Calculated properties

Within r2SCAN+D3(BJ), orthorhombic NbVAu₈ (space group Cmmm) is found to have an enthalpy of formation of -0.08 eV/atom. tetragonal CaPdSiN (space group P4/nmm) was studied in HISS+SOC (remark: doubtful: the k-mesh, or the interpolation on it, may be too coarse), where its average DOS within approximately ±0.2 eV of the Fermi level equals 0.113 states/eV per atom.